At the PBE+D4 level, infinite-layer CaCuO2 shows a volume of 11.9 Å³ per atom.

At the optB88-vdW level, tantalum(IV) selenide (TaSe2) (P63/mmc, no. 194) shows a density of states within about 0.2 eV of the Fermi level of 0.832 states/eV per atom.

At the GLLB-SC level, Ti2N2O (Cc, no. 9) (remark: doubtful) shows a mean electron mass of 1.60 electron masses.

At the GGA-PBEsol level, NbWMo2Se8 (P3m1) (at 8 GPa) shows a calculated band gap of 0.00 eV.

At the GGA-PBE level, Li4Au3Cu3Ge2 (Cm) (+2.4% biaxial strain in the (010) plane) shows a longest distance from Ge to its first shell of neighbours of 2.664 Å and a strain normal to the (010) plane of -1.745 %.

According to r2SCAN meta-GGA, Hf2P (P-62m, no. 189) (+1.5% biaxial strain in the (0001) plane) has a density of states within about 0.2 eV of the Fermi level of 0.750 states/eV per atom, an energy relative to the unstrained cell of 7.090 meV/atom and a mean in-plane stress, positive in tension of 3.868 GPa.

According to GGA-PBEsol, In4P2AsSb (R3m, no. 160) has a lowest optical phonon at the zone centre (negative if imaginary) of 28.44 cm⁻¹.

According to PW91, TiGe (F-43m, no. 216) has an energy of formation of 0.41 eV per atom.

According to PBE+U, Pb3Ti2SnO9 (Pm) (+2% biaxial strain in the (001) plane, other dimensions held) has a hole mass (harmonic mean over directions) of 0.665 m_e.

At the GGA-PBEsol level, MoW2S9 (Cmmm, no. 65) shows a density of 3.817 g/cm³, a mean distance to the nearest neighbour of 2.320 Å, a lattice constant a of 9.033 Å, a lattice constant b of 15.63 Å, a lattice constant c of 4.635 Å and a mean distance from the S site to its 2 nearest neighbours of 2.324 Å.

According to GGA-PBE, Hf2MoN3 (Immm, no. 71) has a density of states within about 0.2 eV of the Fermi level of 0.385 states/eV per atom.

According to GGA-PBE, Ta3SbO10 (Pmm2) has a hole mass (harmonic mean over directions) of 2.111 m_e.